{"compound": "a free-standing (001) film of 6 cation layers cut from monoclinic (P21/c) ZrO2", "system": "2×1 cell, bare, doped with 2 Sc for Zr and 1 O vacancy per 54 Å² cell, dopants in the second cation layer", "method": "r2SCAN+rVV10", "remark": "not checked against measurements; includes a move of the O vacancy to the surface", "mean Δ bond vector, doped vs undoped, in cation layer 1 from the dopant-side face [angstrom]": 0.41, "mean Δ bond vector, doped vs undoped, in cation layer 2 from the dopant-side face [angstrom]": 0.25, "mean Δ bond vector, doped vs undoped, in cation layer 3 from the dopant-side face [angstrom]": 0.07, "mean Δ bond vector, doped vs undoped, in cation layer 4 from the dopant-side face [angstrom]": 0.03, "mean Δ bond vector, doped vs undoped, in cation layer 5 from the dopant-side face [angstrom]": 0.02, "mean Δ bond vector, doped vs undoped, in cation layer 6 from the dopant-side face [angstrom]": 0.02}
{"compound": "freestanding (111)-oriented monoclinic Hf0.5Zr0.5O2 (P21/c) thin film with a thickness of 6 cation layers", "system": "Hf and Zr in alternate planes, bare, doped with 2 N for O and 1 O vacancy per 49 Å² cell, dopants in the second cation layer", "method": "r2SCAN+rVV10", "remark": "not checked against measurements; includes a lasting rearrangement of the host", "mean Δ bond vector, doped vs undoped, in cation layer 1 from the dopant-side face [angstrom]": 0.68, "mean Δ bond vector, doped vs undoped, in cation layer 2 from the dopant-side face [angstrom]": 0.25, "mean Δ bond vector, doped vs undoped, in cation layer 3 from the dopant-side face [angstrom]": 0.06, "mean Δ bond vector, doped vs undoped, in cation layer 4 from the dopant-side face [angstrom]": 0.02, "mean Δ bond vector, doped vs undoped, in cation layer 5 from the dopant-side face [angstrom]": 0.01, "mean Δ bond vector, doped vs undoped, in cation layer 6 from the dopant-side face [angstrom]": 0.00}
{"compound": "freestanding (001)-oriented monoclinic HfO2 (P21/c) thin film with a thickness of 6 cation layers", "system": "2×1 in-plane supercell, bare slab, 1 La replacing Hf plus 1 F replacing O in a 53 Å² cell, dopants in the topmost cation layer", "method": "r2SCAN+rVV10", "remark": "not checked against measurements", "mean Δ bond vector, doped vs undoped, in cation layer 1 from the dopant-side face [angstrom]": 0.33, "mean Δ bond vector, doped vs undoped, in cation layer 2 from the dopant-side face [angstrom]": 0.09, "mean Δ bond vector, doped vs undoped, in cation layer 3 from the dopant-side face [angstrom]": 0.03, "mean Δ bond vector, doped vs undoped, in cation layer 4 from the dopant-side face [angstrom]": 0.01, "mean Δ bond vector, doped vs undoped, in cation layer 5 from the dopant-side face [angstrom]": 0.01, "mean Δ bond vector, doped vs undoped, in cation layer 6 from the dopant-side face [angstrom]": 0.01}
{"compound": "a free-standing (010) film of 6 cation layers cut from polar orthorhombic (Pca21) Hf0.5Zr0.5O2", "system": "polar axis c, Hf and Zr in alternate planes, 2×1 cell, bare, doped with 1 La for Hf and 1 interstitial H per 53 Å² cell, dopants in the second cation layer", "method": "r2SCAN+rVV10", "remark": "not checked against measurements", "mean Δ bond vector, doped vs undoped, in cation layer 1 from the dopant-side face [angstrom]": 0.18, "mean Δ bond vector, doped vs undoped, in cation layer 2 from the dopant-side face [angstrom]": 0.19, "mean Δ bond vector, doped vs undoped, in cation layer 3 from the dopant-side face [angstrom]": 0.09, "mean Δ bond vector, doped vs undoped, in cation layer 4 from the dopant-side face [angstrom]": 0.03, "mean Δ bond vector, doped vs undoped, in cation layer 5 from the dopant-side face [angstrom]": 0.01, "mean Δ bond vector, doped vs undoped, in cation layer 6 from the dopant-side face [angstrom]": 0.01}